First-principles data

ordered Ba$_{0.25}$Sr$_{0.75}$AuSb (C2/m) was studied in BLYP, where its average volume per atom equals 31.9 Å³/atom.
Within optB86b-vdW, BaIrO$_6$Si (P312) (-2% uniaxial strain along [11-20]) is found to have a magnetic moment per atom of 0.16 μB/atom.